{"formula": "SrPt₂As₂", "sg": "P2₁/c, #14", "case": "(010) surface plane, 4.5 Å film", "xc": "r²SCAN", "density of states within about 0.4 eV of the Fermi energy [states/eV per atom]": 0.400}
{"formula": "Cu2GeS3", "sg": "Imm2", "case": "(010) surface, 11.0 Å film", "xc": "GGA-PBEsol", "density of states within about 0.2 eV of the Fermi energy [states/eV per atom]": 0.077}